First-principles data

crystal, system, functional, remark, result
atomic O on the Sc-terminated ScSi(010) surface, "axes c < a < b, 1.7 O atoms/nm², most stable site", rev-vdW-DF2, -, z(O) − z(top atoms of clean surface) 1.56 Å; O–Sc nearest-neighbour distance 1.94 Å; net charge on oxygen (Bader partitioning) -1.20 e
interstitial oxygen just below the Si/Ti-terminated (210) surface of TiSi, "axes b < c < a, 1.0 O atoms/nm², most stable site up to 2.15 Å deep", rev-vdW-DF2, a host atom moved far off its site, z(O) − z(top atoms of clean surface) -1.05 Å; O–Si nearest-neighbour distance 1.83 Å; O–Ti nearest-neighbour distance 1.92 Å; net charge on oxygen (Bader partitioning) -1.47 e